Computed values

ordered Ga₁.₅Al₀.₅BN₃ (Cm, monoclinic), at 10 GPa; MACE-MPA-0 (machine-learned potential); average volume per atom 9.0 A^3/atom
Hf4S5Te2Se, sheet; DFT (PBE) (remark: doubtful); workfunction 4.93 eV
ordered WSe₁.₇₅Te₀.₂₅ (P3m1, trigonal); PBE+D3(BJ); effective mass of electrons 0.48 m₀
Ba₂BiVO₆ (I4/m, tetragonal); PET-OMat-S (machine-learned potential); elastic stiffness c44 25.26 GPa; Poisson's ratio (Hill) 0.344; longitudinal sound speed in the polycrystalline material 5.153 km s⁻¹; vt (polycrystal) 2.511 km s⁻¹; Debye temperature from elastic constants 338.8 K